{"formula": "amorphous SiO2 with 4.1 OH per nm²", "case": "reaction Mo(CO)6 → Mo(CO)5* + CO at a full inhibitor layer of 2,2,6,6-tetramethyl-3,5-heptanedione (enol) (bound by Hthd + OH* → C11H19O2* + H2O; 1.4 per nm²), 1.45 nm² cell, gas at 10 Pa", "xc": "transition-state theory on HSE06-D3(BJ)//r2SCAN+rVV10", "remark": "not checked against measurements; an unconfirmed saddle; one patch of a glass that a learned potential made; the reference layer relaxed to a lower form; the slab has a lower form; with estimated vibrations", "Arrhenius activation energy of the reaction from the adsorbed state (250 °C) [eV]": 1.84, "log10 of the rate constant of the reaction from the adsorbed state in s⁻¹ (250 °C)": -5.6, "log10 of the reverse rate constant in s⁻¹ (250 °C)": 6.9, "log10 of the reaction probability per collision (250 °C)": -17.4}
{"formula": "amorphous HfO2 surface with an OH density of 6.7 nm⁻²", "case": "reaction O-H* + Hf(NMe2)4 → O-Hf(NMe2)3* + HNMe2 (Hf(NMe2)4 = tetrakis(dimethylamido)hafnium) at a full inhibitor layer of methanesulfonic acid (bound by MeSO3H + OH* → CH3SO3* + H2O; 4.2 per nm²), A = 1.19 nm², P = 10 Pa", "xc": "transition-state theory on optB88-vdW//r2SCAN+rVV10", "remark": "not checked against measurements; a surface atom is drawn up, over an unknown barrier; from a constrained structure, not a true saddle; one patch of a glass that a learned potential made; the top may be a constrained point on the way into the layer; with estimated vibrations", "Arrhenius activation energy of the reaction from the adsorbed state (250 °C) [eV]": 1.26, "log10 of the rate constant of the reaction from the adsorbed state in s⁻¹ (250 °C)": 1.0, "log10 of the reaction probability per collision (250 °C)": -15.4}
{"formula": "amorphous TiO2 surface with an OH density of 4.1 nm⁻²", "case": "reaction O-H* + MoO2Cl2 → O-MoO2Cl* + HCl at a full inhibitor layer of trimethoxy(propyl)silane (bound by Si(nPr)(OMe)3 + H* → SiC5H13O2* + CH4O; 2.0 per nm²), A = 1.46 nm², P = 10 Pa", "xc": "transition-state theory on optB88-vdW//r2SCAN+rVV10", "remark": "not checked against measurements; from a constrained structure, not a true saddle; one patch of a glass that a learned potential made; the products lie above the transition state; with estimated vibrations", "Arrhenius activation energy of the reaction from the adsorbed state (400 °C) [eV]": 0.65, "log10 of the rate constant of the reaction from the adsorbed state in s⁻¹ (400 °C)": 8.3, "log10 of the reaction probability per collision (400 °C)": -0.1}
{"formula": "a-Si3N4 with 4.3 NH2/nm² and 4.3 NH/nm²", "case": "reaction N-H* + MoO2Br2 → N-MoO2Br* + HBr at a full inhibitor layer of acetic acid (bound by AcOH + NH2* → C2H3O2* + NH3; 4.3 per nm²), less one molecule per cell,, A = 1.16 nm², P = 10 Pa", "xc": "transition-state theory on HSE06-D3(BJ)//r2SCAN+rVV10", "remark": "not checked against measurements; its edge-sharing tetrahedra may be unusually reactive; one patch of a glass that a learned potential made; the slab has a lower form; with estimated vibrations", "Arrhenius activation energy of the reaction from the adsorbed state (400 °C) [eV]": 1.32, "log10 of the rate constant of the reaction from the adsorbed state in s⁻¹ (400 °C)": 3.4, "log10 of the reverse rate constant in s⁻¹ (400 °C)": 11.2, "log10 of the reaction probability per collision (400 °C)": -3.3}
{"formula": "amorphous Ta2O5 with 4.7 OH per nm²", "case": "reaction O-H* + Ru(C6H6)(chd) → O-Ru(C6H6)(chd·H)* (Ru(C6H6)(chd) = (benzene)(1,3-cyclohexadiene)ruthenium), 1.27 nm² cell, gas at 10 Pa", "xc": "transition-state theory on ωB97M-V//r2SCAN+rVV10", "remark": "r2SCAN+rVV10 missed its lab check on sticking probabilities; a lower path may exist; one patch of a glass that a learned potential made; the slab has a lower form", "Arrhenius activation energy of the reaction from the adsorbed state (250 °C) [eV]": 0.61, "log10 of the rate constant of the reaction from the adsorbed state in s⁻¹ (250 °C)": 6.6, "log10 of the forward rate per site in s⁻¹, ignoring the reverse reaction (250 °C)": 4.0}
{"formula": "bare RuO2(110)", "case": "reaction H2 → H* + H*, 1.18 nm² cell, gas at 10 Pa", "xc": "transition-state theory on r2SCAN+rVV10", "remark": "this method missed its lab check on barriers; r2SCAN+rVV10's magnetism here may be an artefact", "Arrhenius activation energy of the reaction from the adsorbed state (250 °C) [eV]": 0.31, "log10 of the prefactor of the reaction from the adsorbed state in s⁻¹ (250 °C)": 12.4, "log10 of the rate constant of the reaction from the adsorbed state in s⁻¹ (250 °C)": 9.4, "log10 of the reverse rate constant in s⁻¹ (250 °C)": 4.5, "log10 of the forward rate per site in s⁻¹, ignoring the reverse reaction (250 °C)": 3.2}
{"formula": "Ru (0001), bare", "case": "reaction HfCp(OMe)3 → C8H13HfO3* + H* (by C-H scission; HfCp(OMe)3 = (cyclopentadienyl)trimethoxohafnium) at a full inhibitor layer of acetic acid (bound by AcOH → C2H3O2* + ½ H2; 7.6 per nm²), less one molecule per cell,, A = 1.57 nm², P = 10 Pa", "xc": "transition-state theory on rev-vdW-DF2//r2SCAN+rVV10", "remark": "not checked against measurements; with estimated vibrations", "Arrhenius activation energy of the reaction from the adsorbed state (250 °C) [eV]": 1.48, "log10 of the rate constant of the reaction from the adsorbed state in s⁻¹ (250 °C)": -5.9, "log10 of the reverse rate constant in s⁻¹ (250 °C)": 10.5, "log10 of the reaction probability per collision (250 °C)": -19.1}
{"formula": "amorphous Al2O3 surface with an OH density of 7.2 nm⁻²", "case": "reaction [C2H3O2]* + Mo(cht)(CO)3 → [C2H3O2]Mo(cht)(CO)2* + CO (Mo(cht)(CO)3 = tricarbonyl(cycloheptatriene)molybdenum) at a full inhibitor layer of acetic acid (bound by AcOH + OH* → C2H3O2* + H2O; 5.4 per nm²), less one molecule per cell,, A = 1.11 nm², P = 10 Pa", "xc": "transition-state theory on r2SCAN+rVV10", "remark": "not checked against measurements; from a constrained structure, not a true saddle; one patch of a glass that a learned potential made; the reference layer relaxed to a lower form; the slab has a lower form; with estimated vibrations", "Arrhenius activation energy of the reaction from the adsorbed state (250 °C) [eV]": 1.74, "log10 of the prefactor of the reaction from the adsorbed state in s⁻¹ (250 °C)": 11.8, "log10 of the rate constant of the reaction from the adsorbed state in s⁻¹ (250 °C)": -5.0, "log10 of the reverse rate constant in s⁻¹ (250 °C)": 6.6, "log10 of the reaction probability per collision (250 °C)": -15.6}
{"formula": "Si(100)-(2×1), with one NH2 and one H on each dimer, and every NH2 on the same side of the row", "case": "reaction aniline → NHPh* + H* (by N-H scission, opening one of the surface's Si-Si bonds), 1.18 nm² cell, gas at 10 Pa", "xc": "transition-state theory on rev-vdW-DF2//r2SCAN+rVV10", "remark": "this method missed its lab check on sticking probabilities; the saddle covers only part of the step", "Arrhenius activation energy of the reaction from the adsorbed state (250 °C) [eV]": 1.14, "log10 of the rate constant of the reaction from the adsorbed state in s⁻¹ (250 °C)": 0.2, "log10 of the reverse rate constant in s⁻¹ (250 °C)": 0.7, "log10 of the forward rate per site in s⁻¹, ignoring the reverse reaction (250 °C)": -7.3}
{"formula": "bare TiN(100)", "case": "reaction phenol → C6H5O* + H* (by C-H scission, on the surface's metal atoms), 1.16 nm² cell, gas at 10 Pa", "xc": "transition-state theory on r2SCAN+rVV10", "remark": "this method missed its lab check on sticking probabilities; with estimated vibrations", "Arrhenius activation energy of the reaction from the adsorbed state (250 °C) [eV]": 1.35, "log10 of the prefactor of the reaction from the adsorbed state in s⁻¹ (250 °C)": 12.6, "log10 of the rate constant of the reaction from the adsorbed state in s⁻¹ (250 °C)": -0.5, "log10 of the reverse rate constant in s⁻¹ (250 °C)": 5.7, "log10 of the reaction probability per collision (250 °C)": -7.8}
{"formula": "W (110), bare", "case": "reaction Si(OH)(OtBu)3 → Si(OH)(OtBu)2* + OtBu* (Si(OH)(OtBu)3 = tris(tert-butoxy)(hydroxy)silane), A = 1.13 nm², P = 10 Pa", "xc": "transition-state theory on optB88-vdW//r2SCAN+rVV10", "remark": "r2SCAN+rVV10 missed its lab check on sticking probabilities; crowded by its periodic images; the adsorbed molecule has a nearly broken bond; with estimated vibrations", "Arrhenius activation energy of the reaction from the adsorbed state (250 °C) [eV]": 0.05, "log10 of the rate constant of the reaction from the adsorbed state in s⁻¹ (250 °C)": 12.3}
{"formula": "bare TiSi2(001) in the C54 phase", "case": "reaction Ru(dmpd)2 → C14H21Ru* + H* (by C-H scission; Ru(dmpd)2 = bis(2,4-dimethylpentadienyl)ruthenium), A = 1.57 nm², P = 10 Pa", "xc": "transition-state theory on optB88-vdW//r2SCAN+rVV10", "remark": "r2SCAN+rVV10 missed its lab check on sticking probabilities; a higher saddle may lie on the way; crowded by its periodic images; includes a rearrangement of the surface; other bonds change too; the adsorbed molecule has a nearly broken bond; the slab has a lower form", "Arrhenius activation energy of the reaction from the adsorbed state (250 °C) [eV]": 1.14, "log10 of the rate constant of the reaction from the adsorbed state in s⁻¹ (250 °C)": 0.6}
{"formula": "Cu (111), bare", "case": "reaction Mo(NtBu)2(NMe2)2 → C12H29MoN4* + H* (by C-H scission; Mo(NtBu)2(NMe2)2 = bis(tert-butylimido)bis(dimethylamido)molybdenum), A = 1.48 nm², P = 10 Pa", "xc": "transition-state theory on r2SCAN+rVV10", "remark": "this method missed its lab check on sticking probabilities; with estimated vibrations", "Arrhenius activation energy of the reaction from the adsorbed state (250 °C) [eV]": 1.06, "log10 of the prefactor of the reaction from the adsorbed state in s⁻¹ (250 °C)": 13.8, "log10 of the rate constant of the reaction from the adsorbed state in s⁻¹ (250 °C)": 3.6, "log10 of the reverse rate constant in s⁻¹ (250 °C)": 6.3, "log10 of the reaction probability per collision (250 °C)": -0.8}
{"formula": "hydroxylated monoclinic ZrO2(-111), with 4.5 bridging OH per nm²", "case": "reaction MoCl5 → MoCl4* + Cl* at a full inhibitor layer of trimethoxy(propyl)silane (bound by Si(nPr)(OMe)3 + H* → SiC5H13O2* + CH4O; 2.3 per nm²), 1.33 nm² cell, gas at 10 Pa", "xc": "transition-state theory on r2SCAN+rVV10", "remark": "not checked against measurements; a higher saddle may lie on the way; from a constrained structure, not a true saddle; with estimated vibrations", "Arrhenius activation energy of the reaction from the adsorbed state (400 °C) [eV]": 2.78, "log10 of the prefactor of the reaction from the adsorbed state in s⁻¹ (400 °C)": 12.4, "log10 of the rate constant of the reaction from the adsorbed state in s⁻¹ (400 °C)": -8.4, "log10 of the reaction probability per collision (400 °C)": -22.4}
{"formula": "Mo (110), bare", "case": "reaction InMe3 → InMe2* + Me* (InMe3 = trimethylindium) at a full inhibitor layer of (dimethylamino)trimethylsilane (bound by SiMe3(NMe2) → SiC5H14N* + ½ H2; 2.0 per nm²), A = 1.54 nm², P = 10 Pa", "xc": "transition-state theory on rev-vdW-DF2//r2SCAN+rVV10", "remark": "not checked against measurements; from a constrained structure, not a true saddle; the inhibitors move aside, over an unknown barrier; the top may be a constrained point on the way into the layer; with estimated vibrations", "Arrhenius activation energy of the reaction from the adsorbed state (250 °C) [eV]": 0.66, "log10 of the rate constant of the reaction from the adsorbed state in s⁻¹ (250 °C)": 4.7, "log10 of the reaction probability per collision (250 °C)": -9.3}